Calculated properties

Formula & Case & Method & Remark & Centre of the Ta d level in the conduction band measured from the top of the valence band [eV] & Minimum energy E_min of the Ta d-derived band in the CB (vs. VBM) [eV] & top of the Ta-derived d level resonant in the conduction band, referenced to Ev [eV] & Electron occupancy of the resonant Ta d level in the CB [%] & Weight on the Ta site of the Ta d level in the CB [%] \\
\hline
Ta-doped Zn2SnO4 (P4122) with 6.25% of the Sn sites substituted (7.7×10²⁰ cm⁻³) & non-SOC calculation, ordered array of neutral impurities, host at its undoped r2SCAN lattice constants & TASK on r2SCAN geometries & not checked against measurements & 4.62 & 4.29 & 4.88 & 0.0 & 63 \\